Simulation summary

[PBEsol] DyAl, (110)-cut slab, roughly 10 Å in thickness, outermost Dy sites occupied by Lu: magnetization M = 1.17 Bohr magnetons per atom